{"compound": "BaNiIn", "space_group": "P63/mmc", "method": "GGA-PBEsol", "E_f [eV atom⁻¹]": -0.13}
{"compound": "tetragonal HfZrLiZn", "space_group": "P4mm, No. 99", "method": "GGA-PBEsol", "bulk elastic modulus [GPa]": 88}
{"compound": "orthorhombic AuPdSn", "space_group": "Pmn2₁, No. 31", "system": "lattice parameters set to AuInSn values", "method": "HSE", "near-Fermi-level density of states (DOS, window half-width ≈ 0.4 eV) [states/eV per atom]": 0.449}
{"compound": "trigonal ordered ZrS₀.₅Se₀.₅Te", "space_group": "P3m1, No. 156", "method": "HSE12s+SOC", "near-Fermi-level density of states (DOS, window half-width ≈ 0.2 eV) [states/eV per atom]": 0.211}
{"compound": "hexagonal TaNi₆In", "space_group": "P6̄m2, No. 187", "method": "HISS", "calculated band-gap energy [eV]": 0.00}
{"compound": "orthorhombic Fe₃MnCo₂", "space_group": "Cmmm, No. 65", "method": "GGA-PBEsol", "remark": "doubtful", "net magnetization [μB/atom]": 0.54}
{"compound": "monoclinic Nb₃W₂Mo", "space_group": "P2/m, No. 10", "system": "[001] axis strained uniaxially by +2.25%", "method": "r²SCAN", "near-Fermi-level density of states (DOS, window half-width ≈ 0.2 eV) [states/eV per atom]": 0.632, "strain energy [meV atom⁻¹]": 5.068, "applied uniaxial stress (σ > 0 for tension) [GPa]": 3.945}
{"compound": "tetragonal LaPtSb", "space_group": "I4₁md, No. 109", "method": "HSE", "near-Fermi-level density of states (DOS, window half-width ≈ 0.2 eV) [states/eV per atom]": 0.397}